MoS2/WS2/WS2 trilayer with AbA BaB AcA stacking (bottom to top), sites lettered from the bottom, anions in capitals, strained to a common lattice by r2SCAN+rVV10 (remark: not checked against measurements) → proportion of the conduction-band-edge state localised in layer 2 from the bottom 0.00 %, proportion of the conduction-band-edge state localised in layer 3 from the bottom 0.00 %
In-Ga-Zn oxide (amorphous, 1:1:2 metal atomic ratio), O atom (bonded to 1 In, 1 Ga and 2 Zn; 2.29 Å from the defect) at interstitial H (charge -1; as H on metal; nearest metals Ga at 1.6 Å, Zn at 2.1 Å, Ga at 2.6 Å, Zn at 2.7 Å and Ga at 3.1 Å) by HSE06 on r2SCAN geometries (remark: such values missed their lab check; a learned potential made the glass; usually not the lowest form at this charge) → nuclear quadrupole coupling constant C_Q of ¹⁷O 1.93 MHz